Compound  Symmetry  Case  Method  Remark  Defect formation energy E^f for a mid-gap Fermi level [eV]  Equilibrium charge state for a mid-gap Fermi level [e]
HfO4Zr  #2  Li replacing Zr (LiZr), an ordered alloy, with the pure elements as reservoirs  rev-vdW-DF2 with HSE06 band edges  an unsure finite-size correction; not checked against measurements  6.75  -3